DFT results

crystal	case	theory	remark	lowest-formation-energy charge state with the Fermi level at the valence band edge of amorphous InGaZnO4 [e]	stable charge state at the CBM of amorphous InGaZnO4 [e]
O vacancy with 2 added Cl atoms near the amorphous SiO2/amorphous InGaZnO4 interface	at a depth of 0.8 Å in amorphous InGaZnO4 from interface 1	HISS	one site in one model; shallow levels aren't counted; includes a wider rearrangement of the stack; its depth differs with its charge	2	0.00